Task: estimate the DFT (PBEsol) result for Mg2Ru2Ge (P4/mbm).
Answer: mass per unit volume 6.53 g cm⁻³ and density of states at the Fermi level 0.90 per eV per atom

Q: What does DFT (r2SCAN) give for MgGe2 (Cmcm)?
A: The mass per unit volume is 4.87 g cm⁻³, the formation energy with respect to competing phases is 287 meV atom⁻¹, the energy of cohesion is 3.04 eV/atom and the density of states at the Fermi level is 0.40 per eV per atom.

Q: What does DFT (r2SCAN) give for BaSrTiO4 (I4mm)?
A: The mass per unit volume is 5.51 g cm⁻³, the formation energy with respect to competing phases is 24 meV atom⁻¹ and the energy of cohesion is 6.13 eV/atom.

Q: What does vdW-DF-cx give for RhNbO4 (I-4m2)?
A: The mass per unit volume is 5.81 g cm⁻³ and the density of states at the Fermi level is 0.083 per eV per atom.

Q: What does r2SCAN+rVV10 give for P8O17 (Pm)?
A: The mass per unit volume is 2.74 g cm⁻³ and the energy of cohesion is 5.05 eV/atom.

Task: estimate the optB86b-vdW result for AuGeAs (R3m).
Answer: mass per unit volume 7.83 g cm⁻³ and formation energy with respect to competing phases 92 meV atom⁻¹

Q: What does r2SCAN+rVV10 give for PtPbBi (Fmmm)?
A: The mass per unit volume is 14.17 g cm⁻³, the formation energy with respect to competing phases is 109 meV atom⁻¹, the energy of cohesion is 4.06 eV/atom and the density of states at the Fermi level is 0.41 per eV per atom.

Q: What does r2SCAN+rVV10 give for LiTlRe2O8 (P-3)?
A: The mass per unit volume is 6.27 g cm⁻³, the formation energy with respect to competing phases is 18 meV atom⁻¹ and the energy of cohesion is 5.37 eV/atom.